Compound	Space group	Case	Theory	Configurational energy (R3c ordering taken as zero) [meV per atom]
ZnPbO₃ (zinc lead oxide)	R32	R32 ordering, 57% unlike pairs	r²SCAN	11.73